Computed values

Hf0.5Zr0.5O2:Al,Ga (antipolar Pbca, Al = 6.25% of cations, Ga = 6.25% of cations, compensating V_O = 3.12% of O sites), fully relaxed, single Hf14Zr14Al2Ga2O62 SQS / r2SCAN+rVV10 (remark: not checked against measurements; the polar phase is strongly distorted) / energy relative to the polar Pca21 phase 14.5 meV per formula unit
tetragonal (P42/nmc) ZrO2 with Te on 6.25% of the cation sites, stress-free, one quasi-random Zr30Te2O64 cell / DFT-LDA (remark: the same calculation in r2SCAN+rVV10 missed its lab check) / energy relative to the polar Pca21 phase 28.3 meV per formula unit